Calculated properties

Ag2GeTe3 (Cmc21) by r2SCAN+SOC (remark: doubtful: it includes the strain energy of another functional's geometry) → ΔHf -0.08 eV atom⁻¹
CaCu4SbAs (#65) by HSE (remark: doubtful: it includes the strain energy of another functional's geometry) → ΔHf -0.39 eV atom⁻¹
TiBi (P213) by HSE → ΔHf -0.18 eV atom⁻¹
ZrVMoGa4 (#119) by vdW-DF-cx (remark: doubtful: it includes the strain energy of another functional's geometry) → ΔHf -0.36 eV atom⁻¹